First-principles data

Al₇Rh₂Zn₂ (space group C2/m) / r²SCAN / mean atoms-in-molecules (AIM) charge on Rh -3.84 e / mean atoms-in-molecules (AIM) charge on Zn -0.59 e / mean atoms-in-molecules (AIM) charge on Al 1.27 e
Al₈LaSr₃ (space group P3m1) / r²SCAN / Drude plasma frequency 3.73 eV / vF,rms 4.96 ×10⁵ m/s / ρ·λ 18.8 ×10⁻¹⁶ Ω m² / lowest plasma frequency ωp 3.60 eV / plasma frequency along the direction where it is highest 3.80 eV / product of resistivity and electron mean free path along the most favourable axis 18.1 ×10⁻¹⁶ Ω m²
LiVO(PO4) (space group Pnma) / r2SCAN+U / maximum local spin magnetic moment μ_spin within a sphere 0.73 Bohr magnetons / energy change from the most favourable altermagnetic order to the most favourable competing order -3.5 meV per magnetic atom
Ag₂Cl₆PdRb₂ (space group C2/m) / r2SCAN+rVV10 shifted to the HSE06 gap / photon energy hν at the 1 per micron onset of direct absorption 3.13 eV / calculated absorption threshold measured from the band-gap energy 0.30 eV / photon energy hν at the 10 per micron onset of direct absorption 4.02 eV / optical absorption coefficient for vertical transitions at a wavelength of 589 nm 0.00 per μm / photovoltaic efficiency limit of a 0.5 μm film from direct optical transitions 4.0 %
O₆Sc₃V (space group R-3) / r2SCAN+U / Nv at 300 K 8.4e+20 per cm³ / valence-band separation Ev1 − Ev2 within the VBM spin channel 0.02 eV / energy spacing ΔE between the α- and β-spin valence-band tops 2.37 eV
CdO₈ThV₂ (space group I-4m2) / r²SCAN / 4d orbital population per Cd atom (occupied states) 10 / Cd 4d-band center vs. VBM (occupied states) -5.90 eV / 6d orbital population per Th atom (occupied states) 1.3 / Th 6d-band center vs. VBM (occupied states) -2.76 eV / 5f orbital population per Th atom (occupied states) 0.6 / Th 5f-band center vs. VBM (occupied states) -1.73 eV
B₄CuEr₂O₁₀ (space group P2₁/c) / r²SCAN (remark: 4f levels left out) / calculated electronic band gap 1.37 eV
Mg₂Sr₂Zn₁₅ (space group R-3m) / r²SCAN / formation energy -0.19 eV atom⁻¹
CeO₆Pu₂ (space group P-3m1) / r2SCAN+U / mean atoms-in-molecules (AIM) charge on Ce 2.42 e / mean atoms-in-molecules (AIM) charge on Pu 2.52 e / mean atoms-in-molecules (AIM) charge on O -1.24 e
ordered Ba₀.₀₅Sr₀.₉₅ (space group P4/mmm) / r²SCAN / volume 57.8 Å³ per atom
A15 AuTi₃ / r²SCAN / normalized volume derivative of the magnetic moment, (V/M)(dM/dV) 4.95 / bulk modulus B 146 GPa
BiCl₈K₅ (space group I-4) / r2SCAN+rVV10 / calculated smallest direct band-gap energy Eg,dir 4.07 eV / calculated band gap in the presence of spin-orbit coupling 2.91 eV
Ba₂Cs₃NpO₆ (space group C2/m) / r²SCAN / average electron effective mass 3.50 m0
C₃Ca₃N₃Rh (space group P6₃/m) / r²SCAN / volume 16.1 Å³ per atom
Al₇Ca₃Mg₂ (space group R-3m) / r²SCAN / PDOS(EF) of calcium 3d orbitals per eV per atom of Ca 0.42 / PDOS(EF) of aluminum 3p orbitals per eV per atom of Al 0.34
CFe₃Mo₃ (space group Fd-3m) / r²SCAN (remark: metallic, and in good metals electrons carry most of the heat) / Pugh's ductility index (B/G) 2.01 / longitudinal wave speed cL 6.54 km/s / vt 3.57 km/s / Debye sound velocity vD 3.99 km/s / Debye temp. 511 K / minimum phonon thermal conductivity 1.4 W/(m·K)
monoclinic MoO₆Sm₂ / r²SCAN / Mo-site Vzz 8.98 ×10²¹ V/m² / Mo-site field-gradient asymmetry parameter 0.97 / magnitude of CQ(Mo) 4.78 MHz / highest NQR transition frequency for Mo 1.27 MHz
InSSc₂ (space group R-3m) / r²SCAN / 3p orbital population per S atom (occupied states) 4.7 / occupied S 3p band center relative to the Fermi level -5.47 eV
CLa₂MgY (space group P4/mmm) / r²SCAN / first-neighbor distance r(Y–C) 2.46 Å / first-neighbor distance r(La–C) 2.68 Å / first-neighbor distance r(La–Mg) 3.64 Å
Y3Rh2Ge4 (space group C2/m) / r²SCAN / first-neighbor distance r(Rh–Ge) 2.43 Å / first-neighbor distance r(Y–Ge) 2.93 Å
GeSe₆Ti (space group C2/m) / r2SCAN+rVV10 / volume 23.5 Å³ per atom
Ag₇Ca₃Mg₂ (space group R-3m) / r²SCAN / first-neighbor distance r(Mg–Ag) 2.80 Å / closest Ag–Ag contact distance 2.82 Å / first-neighbor distance r(Ca–Ag) 3.27 Å / first-neighbor distance r(Ca–Mg) 3.33 Å
HfO₆Pt₂ (space group P-31m) / r²SCAN / band-gap shift per unit pressure 8.2 meV/GPa / calculated V(dE_g/dV) -1.79 eV / calculated dE_g^dir/d ln V -1.72 eV / bulk modulus B 218 GPa
BrCl₂V (space group P-1) / r2SCAN+U+rVV10 / Br-site Vzz -20.8 ×10²¹ V/m² / Br-site field-gradient asymmetry parameter 0.45 / magnitude of CQ(Br) 155 MHz / highest NQR transition frequency for Br 80.2 MHz